{"formula": "gaseous SF2", "case": "name: sulfur difluoride", "xc": "r2SCAN-D4//ωB97X-D3(BJ)", "adiabatic ionization energy [eV]": 9.77}